* W3MoS8 in P-6m2, neutral W-on-Mo antisite, 48-atom cell, from the pure elements: DFT (LDA) (remark: doubtful: it includes the strain energy of another functional's geometry) formation enthalpy 0.16 eV